When an isolated Al adatom on Cu(100) under 3% biaxial tensile strain is calculated with r²SCAN+rVV10, the distance to the nearest Cu atom (at its lowest site) is 2.41 Å, the height above the clean surface's outermost atom (at its lowest site) is 1.53 Å, the Bader charge (at its lowest site) is 0.97 e and the magnitude of its Hirshfeld spin moment (at its lowest site) is 0.00 μB.